Computed values

Crystal	Symmetry	Case	Functional	Remark	Result
the reaction SiClCH3* → CH3* + SiCl* on Si/Ti-terminated Ti5Si3(0001)	-	-	rev-vdW-DF2	this method missed its lab check; the program warned about an electronic state	activation barrier from the adsorbed reactant 1.34 eV
baddeleyite-type hafnium dioxide	-	vacancy–Ti complex (V(O)–Ti(Hf)), O site, CN = 3 (Hf), d_avg = 2.08 Å, M = 2 μB (q = 0), 1 μB (q = -1), metastable at q = -1	HISS	the host also self-traps holes; such values missed their lab check	vertical emission energy if radiative (hole capture at charge -1) 4.07 eV; vertical photoionization energy (hole release from charge 0) 6.11 eV
C_O with added H near the a-SiO₂/a-InGaZnO₄ interface	-	2.2 angstroms inside the InGaZnO₄ (amorphous) from interface 2	HISS	one site in one model; one charge is only metastable; the glass itself may hold the carrier; includes a wider rearrangement of the stack; the same calculation in HSE06 missed its lab check	transition level above valence band of amorphous InGaZnO4 (+1/0) 3.71 eV
gas-phase addition MoO2(acac)2 + SiH2Cl2 → MoO(SiH2ClO)(acac)2Cl	-	acac: acetylacetonate	ωB97M-V//ωB97X-D3(BJ) (ωB97X-V for some structures)	not checked against measurements	reaction enthalpy at 298 K -5.3 kJ/mol; Gibbs energy of reaction at 100 °C and 1 bar 60.7 kJ/mol; Gibbs energy of reaction at 200 °C and 1 bar 79.3 kJ/mol; Gibbs energy of reaction at 300 °C and 1 bar 97.9 kJ/mol; Gibbs energy of reaction at 400 °C and 1 bar 116.4 kJ/mol
HCO adsorbate on the Si-terminated (021) surface of ZrSi₂ (axis setting c < a < b)	-	-	optB88-vdW//rev-vdW-DF2	the same calculation in rev-vdW-DF2 missed its lab check	formation energy (against CH4(g), H2O(g) and H2(g)) 1.08 eV
gaseous Hf(NMe2)2(OSiH3)	-	name: bis(dimethylamido)(siloxo)hafnium	ωB97M-V//ωB97X-D3(BJ)	not checked against measurements	adiabatic ionization energy 5.64 eV
polar orthorhombic (Pca21) ZrO₂ with Al on 6.25% of the cation sites and H on 3.12% of the anion sites	-	no applied stress, one SQS realization with cell contents Zr₃₀Al₂O₆₂H₂	r2SCAN+rVV10	-	volume per cation site 33.43 Å³; mean polar displacement of the anions from their fluorite sites 0.257 Å
P2O5-SiO2 glass with an atomic ratio Si:P of 8:1 (model composition Si₃₂P₄O₇₄)	-	reaction P-O + HBr → P-Br + H-O of one molecule with one P-O bond, mean from a sample of 3 typical bonds	r2SCAN+rVV10	this method missed its lab check on reaction energies; the glass is a bond-switching model	reaction energy (from the free gas and the empty glass, negative if favourable) 0.98 eV
ordered In₀.₅Ga₀.₅As	-	In PKA, CuAu-ordered zinc-blende lattice, recoiling atom coordinated by 4 As, 144-atom supercell at 0 K, launched along [1 0.68 -0.52] (62° from the nearest bonded neighbour), 1.3 Å impact parameter on the As atom 4.7 Å ahead, one trajectory, recoil energy 10.9 eV	HSE06 on r2SCAN geometries	not checked against measurements	potential energy over the perfect crystal's (at the trajectory's highest frame) 8.74 eV
anatase titanium(IV) oxide	-	substitutional Bi on the Ti site, spin-polarized, total moment 1 μB at charge state 0 and 0 μB at charge state -1	HSE06 hybrid DFT	one charge is never the lowest (negative U); such values missed their lab check	relaxation energy (charge 0, from the geometry of charge -1) 0.90 eV; Huang Rhys factor (charge 0, from the geometry of charge -1) 16; effective phonon energy (charge 0, along the 0/-1 configuration coordinate) 49 meV; relaxation energy (charge -1, from the geometry of charge 0) 0.93 eV; Huang Rhys factor (charge -1, from the geometry of charge 0) 16; effective phonon energy (charge -1, along the 0/-1 configuration coordinate) 49 meV
the reaction Mo((CH3)3CN)2(N(CH3)2)2* → Mo((CH3)3CN)(N(CH3)2)2* + (CH3)3CN* on Mo/Si-terminated tetragonal MoSi2(110)	-	-	RPBE//rev-vdW-DF2	the reactant is unbound in this method, so this means little	activation barrier from the adsorbed reactant 0.56 eV
glassy In₂O₃	-	O atom (bonded to 4 In; 1.97 Å from the defect) at interstitial H (charge -1; as a hydroxyl; nearest metals In at 2.6 Å, In at 2.7 Å, In at 2.7 Å, In at 2.7 Å and In at 2.9 Å)	r2SCAN meta-GGA	such values missed their lab check; a learned potential made the glass; it may ionize in a larger cell; metals trap two of the electrons, and in HSE06 such forms are almost never as stable as charge +1; the sign means little, as η is near 1	quadrupole coupling C_Q of ¹⁷O -2.78 MHz; field-gradient asymmetry η 0.96
a Ga vacancy near the interface of HfO2 on GaN(0001)	-	0.9 Å into the GaN from interface 1, the Ga face, (0001), of GaN against HfO2, at a site bonded to 3 N + 1 O	HSE06 hybrid DFT	one site in one model; a metastable level; includes a wider rearrangement of the stack; this method missed its lab check	transition level above valence band of GaN (0/-1) 1.47 eV; transition level below conduction band of GaN (0/-1) 1.74 eV; transition level above valence band of amorphous HfO2 (0/-1) 2.53 eV; transition level below conduction band of amorphous HfO2 (0/-1) 3.03 eV
amorphous mixed oxide of indium, gallium and zinc in the atomic proportions 1:3:6	-	Zn atom (neighbours O at 1.98, 2.02 and 2.04 Å; H at 1.67 Å; nearest metal Zn at 2.86 Å; 1.67 Å from the defect) at an O vacancy holding one H (charge -1; as H on metal; the missing O was bonded to 1 Ga and 3 Zn; nearest metals Zn at 1.5 Å, Ga at 1.7 Å, Zn at 2.0 Å, Zn at 2.3 Å and Ga at 3.4 Å)	r2SCAN ΔSCF	not checked against measurements; a learned potential made the glass; metals trap two of the electrons, and in HSE06 such forms are almost never as stable as charge +1; without the cell's charged background, about 0.2 eV higher per unit of positive charge	core-level Zn 2p binding-energy shift (relative to its element's mean in the defect-free film) 0.46 eV
AlHCl on the (001) face of Al/Cu-terminated η2-CuAl in the b < c < a setting	-	-	rev-vdW-DF2	this method missed its lab check	formation energy (against Al(s) and HCl(g)) -1.91 eV
gaseous SeCl(OEt)	-	name: chloro(ethoxo)selenium	G0W0@ωB97X-D3(BJ)//ωB97X-D3(BJ)	-	binding energy of occupied level 7 (counted from the highest, with levels of like energy grouped) 14.2 eV; binding energy of occupied level 8 (counted from the highest, with levels of like energy grouped) 15.0 eV; binding energy of occupied level 9 (counted from the highest, with levels of like energy grouped) 16.7 eV
molybdenum mononitride (MoN)	Pnma	Be diffusing by the vacancy mechanism, Mo-site substitution plus Mo vacancy, b < c < a cell convention	r2SCAN meta-GGA	a structure wasn't relaxed in its final electronic state	Bader charge of Be (at the transition state) 1.69 e; magnetic moment of Be (at the transition state) 0 μB; relaxation volume (at the transition state) -6.2 Å³; shortest Be-N distance (at the transition state) 1.75 Å
amorphous Ga-Zn mixed oxide with a molar Ga-to-Zn ratio of 5:1	-	O atom (bonded to 3 Ga; 2.60 Å from the defect) at an O vacancy (charge +2; the missing O was bonded to 3 Ga; nearest metals Ga at 1.8 Å, Ga at 1.9 Å, Ga at 2.6 Å, Ga at 3.2 Å and Ga at 3.3 Å)	r2SCAN meta-GGA	such values missed their lab check; a learned potential made the glass; includes a lasting rearrangement of the glass	quadrupole coupling C_Q of ¹⁷O 5.50 MHz; field-gradient asymmetry η 0.66
amorphous In-Zn oxide (In:Zn = 1:5)	-	O atom (neighbours Zn at 1.91 Å (which has 3 O), Zn at 1.93 Å (4 O), Zn at 2.02 Å (4 O), Zn at 2.03 Å (4 O)), defect-free, quenched sample 4	r2SCAN meta-GGA	not checked against measurements; a learned potential made the glass	initial-state O 1s binding-energy shift (relative to its element's mean in the defect-free film) 0.13 eV
the aqueous cleavage of the Zr-O bond of Zr(OSiH3)2(OH)-OSiH3 (a cluster model of a silicate of Zr) by F⁻	-	3 further explicit waters, etchant at 1 mol/L, an alternative to the lowest path found, a path on which the metal first binds the new group	ωB97M-V/C-PCM//B3LYP-D4	this method missed its lab check; the metal has fewer neighbors than in many solids, so may react far more easily than its film; the metal may hold too few waters; ωB97M-V's barriers on metals are below measured ones; forms with a further bridge, which can be much lower, were left out	Gibbs energy barrier at 25 °C (largest rise from the reactants or any minimum reached first) 80.0 kJ/mol
splitting of Mo(CH₂CHCHCH₂)(CH₂CHCCH₂)* into Mo(CH₂CHCHCH₂)* and CH₂CHCCH₂* on the (110) face of molybdenum with preadsorbed oxygen at 8.0 × 10¹⁴ cm⁻²	-	A = 1.12 nm²	RPBE//rev-vdW-DF2	the layer rearranges into a higher form than its reference, and a lower one may exist; DFT didn't follow the whole path	activation barrier from the adsorbed reactant 1.04 eV; reverse activation barrier from the separately adsorbed products 1.28 eV
4H-SiC	P63mc	vanadium (V, which isn't a vacancy) on Si's site next to a vacancy of Si, 4H polytype, charge -2, spin 1/2, on the hexagonal site of Si and the quasi-cubic site of Si, about C1 symmetry, nucleus: Si with 4 C at 1.83 to 1.91 Å, 1.83 Å from the atom with the most spin, the lower in isotropic coupling's size of 2 such	DD-PBE0 on HSE06 geometries	the ground state is unsure; the isotropic part lacks core polarization	isotropic ²⁹Si hyperfine coupling a 23.8 MHz; axial ²⁹Si hyperfine coupling b (A∥ = a + 2b) 0.42 MHz
amorphous Ga-Zn mixed oxide with a molar Ga-to-Zn ratio of 1:5	-	Zn atom (bonded to 4 O; 3.62 Å from the defect) at interstitial H (charge -1; as a hydroxyl; nearest metals Zn at 2.3 Å, Zn at 2.3 Å, Ga at 2.4 Å, Zn at 2.4 Å and Zn at 2.6 Å)	r2SCAN meta-GGA	such values missed their lab check; a learned potential made the glass; it may ionize in a larger cell; metals trap two of the electrons, and in HSE06 such forms are almost never as stable as charge +1	quadrupole coupling C_Q of ⁶⁷Zn 23.1 MHz; field-gradient asymmetry η 0.83
amorphous In-Ga-Zn oxide (In:Ga:Zn = 3:1:2)	-	O atom (bonded to 1 In and 3 Zn; 3.23 Å from the defect) at an O vacancy with one H 4.0 Å away (charge -1; as H on metal; the missing O was bonded to 2 In and 2 Zn; the metals nearest to the vacant site are In at 1.3 Å, In at 1.7 Å, In at 2.8 Å, Zn at 3.8 Å and Ga at 3.8 Å)	r2SCAN meta-GGA	such values missed their lab check; a learned potential made the glass; metals trap two of the electrons, and in HSE06 such forms are almost never as stable as charge +1	quadrupole coupling C_Q of ¹⁷O -2.54 MHz; field-gradient asymmetry η 0.89
amorphous mixed oxide of indium, gallium and zinc in the atomic proportions 2:3:1	-	In atom (bonded to 5 O at 2.04 to 2.27 Å), quenched structure 6, no defects	r2SCAN meta-GGA	such values missed their lab check, which had only other elements; a learned potential made the glass	quadrupole coupling C_Q of ¹¹⁵In -296 MHz; field-gradient asymmetry η 0.60
β-Si₃N₄(0001) (NH₂: 6.0 nm⁻², NH: 6.0 nm⁻²)	-	etch step (*N)2(*NH)SiH + HF(g) + H2O(g) → (*N)2(*NH)SiF + H2(g) + H2O(g) (HF replacing H, with H2O as the proton's relay), in-plane cell area of 1.50 nm²	HSE06-D3(BJ)//r2SCAN+rVV10	not checked against measurements	co-adsorption energy of both molecules before reaction (negative if bound) -1.31 eV
a-HfO₂ on a-SiO₂	-	O atom (bonded to 3 Hf at 2.00 to 2.29 Å; 2.4 Å from the defect's centre; 1.7 Å into the amorphous HfO2 from the interface) at interstitial H (charge -1; 0.4 Å into the amorphous SiO2 from the interface) in a stack	HSE06 hybrid DFT	one small model of the interface; includes a wider rearrangement of the stack	intrinsic-atomic-orbital (IAO) charge of O (ground state) -0.77 e
zinc-blende-type GaN alloyed with Zn and W at cation fractions of 12.5% and 4.17%, respectively	-	no applied stress, one SQS realization with cell contents Ga₄₀Zn₆W₂N₄₈	r2SCAN+rVV10	not checked against measurements	lattice constant a 4.518 Å
amorphous mixed oxide of indium, gallium and zinc in the atomic proportions 4:1:1	-	O atom (bonded to 4 In; 2.88 Å from the defect) at an O vacancy holding two H (charge +2; as one H on metal and a hydroxyl; the missing O was bonded to 3 In; nearest metals In at 2.1 Å, In at 2.1 Å, In at 2.2 Å, In at 3.0 Å and In at 3.5 Å)	HSE06 on r2SCAN geometries	such values missed their lab check; a learned potential made the glass; the structure isn't a minimum in HSE06	quadrupole coupling C_Q of ¹⁷O 2.12 MHz
a bilayer of H-WSTe (S-W-Te from the bottom) on H-WSTe (Te-W-S from the bottom) sliding from AbA BcB to AbA CaC stacking	-	sites lettered from the bottom, anions in capitals	DFT-LDA	not checked against measurements	2D elastic constant C11 of one layer 129.4 N/m; 2D elastic constant C12 of one layer 21.4 N/m
third intermediate in the aqueous cleavage of the Si-O bond of SiF3-OHf(OH)3 (a cluster model of a silicate of Hf) by water	-	3 further explicit waters, in pure water, associative path; at this point: adduct	ωB97M-V/SMD//B3LYP-D4	-	Si-O Wiberg bond order (bond to the leaving group) 0.48; intrinsic atomic orbital charge on the central Si 1.96 e; intrinsic atomic orbital charge on the leaving O -0.83 e
HfZrO4	Pc	Au on Hf's site, polar orthorhombic phase, Hf and Zr in alternate (001) planes, charge 0, spin 1/2, about C1 symmetry, nucleus: O with 2 Zr at 2.07 to 2.16 Å and 1 Hf at 2.12 Å, 4.45 Å from the atom with the most spin	HSE06 hybrid DFT	-	principal ¹⁷O hyperfine value (smallest in size) -9.92 MHz; principal ¹⁷O hyperfine value (middle in size) -9.96 MHz; principal ¹⁷O hyperfine value (largest in size) -31.8 MHz; core-polarization part of the isotropic ¹⁷O hyperfine coupling 5.89 MHz